1. BF3 adsorbed on the clean p(2×2) Si0.5Ge0.5(100) surface with buckled dimers, molecularly adsorbed at 0.82 per nm²: r2SCAN+rVV10 (remark: one random arrangement of the alloy; at best metastable, as a reacted form is lower in r2SCAN+rVV10) substrate deformation energy E_def,sub 0.01 eV, adsorbate distortion energy 0.02 eV, interaction energy of the strained adsorbate and surface in the distortion/interaction analysis -0.35 eV, nonlocal vdW term of the adsorption energy -0.14 eV, adsorption-induced change in zero-point energy 0.01 eV, highest normal-mode wavenumber of the adsorbate in the harmonic approximation 1453 1/cm
2. Hf(OMe)4 adsorbed on hydroxylated α-Al2O3(0001), with 15.3 bridging OH per nm², coverage 0.73 per nm², intact: r2SCAN+rVV10 substrate deformation energy E_def,sub 1.00 eV, adsorbate distortion energy 1.74 eV, interaction energy of the strained adsorbate and surface in the distortion/interaction analysis -4.63 eV, nonlocal vdW term of the adsorption energy -0.68 eV
3. GaMe2(OiPr) adsorbed on bare Cu(111), molecularly adsorbed at 0.67 per nm²: r2SCAN+rVV10 substrate deformation energy E_def,sub 0.07 eV, adsorbate distortion energy 1.14 eV, interaction energy of the strained adsorbate and surface in the distortion/interaction analysis -2.87 eV, nonlocal vdW term of the adsorption energy -0.68 eV
4. NF3 on the Ru(0001) surface covered by one monolayer of H occupying fcc threefold hollows, molecularly adsorbed at 0.99 per nm²: r2SCAN+rVV10 substrate deformation energy E_def,sub 0.00 eV, adsorbate distortion energy 0.00 eV, interaction energy of the strained adsorbate and surface in the distortion/interaction analysis -0.21 eV, nonlocal vdW term of the adsorption energy -0.17 eV, adsorption-induced change in zero-point energy 0.01 eV, highest normal-mode wavenumber of the adsorbate in the harmonic approximation 1040 1/cm
5. BuPO3H2 adsorbed on TiN(111), with a full layer of O in the places of the next N, and H on one O in three, molecularly adsorbed at 0.62 per nm²: r2SCAN+rVV10 (remark: an idealized termination) substrate deformation energy E_def,sub 0.27 eV, adsorbate distortion energy 0.26 eV, interaction energy of the strained adsorbate and surface in the distortion/interaction analysis -2.16 eV, nonlocal vdW term of the adsorption energy -0.35 eV
6. RuCp2 adsorbed on fluorinated monoclinic HfO2(-111), with 18.3 F per nm², molecularly adsorbed at 0.76 per nm²: r2SCAN+rVV10 (remark: the surface is metastable, as it has a lower form) substrate deformation energy E_def,sub 0.05 eV, adsorbate distortion energy 0.01 eV, interaction energy of the strained adsorbate and surface in the distortion/interaction analysis -0.69 eV, nonlocal vdW term of the adsorption energy -0.42 eV
7. SiMe2Cl2 adsorbed on amorphous SiO2 with 4.1 OH per nm², molecularly adsorbed at 0.69 per nm²: r2SCAN+rVV10 (remark: one small patch, and a learned potential made the glass; the surface is metastable, as it has a lower form) substrate deformation energy E_def,sub 0.09 eV, adsorbate distortion energy 0.02 eV, interaction energy of the strained adsorbate and surface in the distortion/interaction analysis -0.89 eV, nonlocal vdW term of the adsorption energy -0.38 eV
8. SiH2(NMe2)2 adsorbed on bare Ir(111), coverage 0.98 per nm², intact: r2SCAN+rVV10 (remark: at best metastable, as a reacted form is lower in r2SCAN+rVV10) substrate deformation energy E_def,sub 0.01 eV, adsorbate distortion energy 0.18 eV, interaction energy of the strained adsorbate and surface in the distortion/interaction analysis -1.41 eV, nonlocal vdW term of the adsorption energy -0.71 eV
9. Si2H6 on NH-terminated θ-TaN(0001), a complete NH layer occupying the next N sites, molecularly adsorbed at 1.12 per nm²: r2SCAN+rVV10 (remark: an idealized termination) substrate deformation energy E_def,sub 0.00 eV, adsorbate distortion energy 0.05 eV, interaction energy of the strained adsorbate and surface in the distortion/interaction analysis -0.37 eV, nonlocal vdW term of the adsorption energy -0.27 eV
10. H2S adsorbate on a clean IrO2(110) substrate, molecularly adsorbed at 0.83 per nm²: r2SCAN+rVV10 (remark: the thin slab distorts; at best metastable, as a reacted form is lower in r2SCAN+rVV10) substrate deformation energy E_def,sub 0.17 eV, adsorbate distortion energy 0.01 eV, interaction energy of the strained adsorbate and surface in the distortion/interaction analysis -2.34 eV, nonlocal vdW term of the adsorption energy -0.24 eV, adsorption-induced change in zero-point energy 0.11 eV, highest normal-mode wavenumber of the adsorbate in the harmonic approximation 2598 1/cm
11. SiCl4 adsorbed on GaAs(100)-(2×2), ending in As-S pairs, molecularly adsorbed at 0.78 per nm²: r2SCAN+rVV10 substrate deformation energy E_def,sub 0.00 eV, adsorbate distortion energy 0.01 eV, interaction energy of the strained adsorbate and surface in the distortion/interaction analysis -0.52 eV, nonlocal vdW term of the adsorption energy -0.35 eV, adsorption-induced change in zero-point energy 0.01 eV, highest normal-mode wavenumber of the adsorbate in the harmonic approximation 618 1/cm
12. 1,2,4-triazole adsorbed on hydroxylated monoclinic ZrO2(-111), with 4.5 bridging OH per nm², molecularly adsorbed at 0.75 per nm²: r2SCAN+rVV10 substrate deformation energy E_def,sub 0.21 eV, adsorbate distortion energy 0.06 eV, interaction energy of the strained adsorbate and surface in the distortion/interaction analysis -1.73 eV, nonlocal vdW term of the adsorption energy -0.30 eV
13. GaEt3 adsorbed on a free monolayer of MoS2, molecularly adsorbed at 0.72 per nm²: r2SCAN+rVV10 substrate deformation energy E_def,sub 0.00 eV, adsorbate distortion energy 0.02 eV, interaction energy of the strained adsorbate and surface in the distortion/interaction analysis -0.74 eV, nonlocal vdW term of the adsorption energy -0.52 eV
14. BF3 on the bare Y2O3(111) surface, bixbyite structure, molecularly adsorbed at 0.52 per nm²: r2SCAN+rVV10 substrate deformation energy E_def,sub 0.53 eV, adsorbate distortion energy 2.55 eV, interaction energy of the strained adsorbate and surface in the distortion/interaction analysis -6.02 eV, nonlocal vdW term of the adsorption energy -0.19 eV, adsorption-induced change in zero-point energy 0.02 eV, highest normal-mode wavenumber of the adsorbate in the harmonic approximation 1237 1/cm
15. SiMe3F adsorbed on bare anatase TiO2(101), molecularly adsorbed at 0.86 per nm²: r2SCAN+rVV10 (remark: at best metastable, as a reacted form is lower in r2SCAN+rVV10) substrate deformation energy E_def,sub 0.10 eV, adsorbate distortion energy 0.05 eV, interaction energy of the strained adsorbate and surface in the distortion/interaction analysis -1.07 eV, nonlocal vdW term of the adsorption energy -0.33 eV
16. pyrrole adsorbed on Si(100)-(2×1), with one H on each dimer atom, molecularly adsorbed at 0.85 per nm²: r2SCAN+rVV10 substrate deformation energy E_def,sub 0.01 eV, adsorbate distortion energy 0.00 eV, interaction energy of the strained adsorbate and surface in the distortion/interaction analysis -0.30 eV, nonlocal vdW term of the adsorption energy -0.18 eV